First-principles data

Formula, Space group, Method, Bulk modulus [GPa]
Ca5Ni9, No. 160, DFT-r2SCAN, 89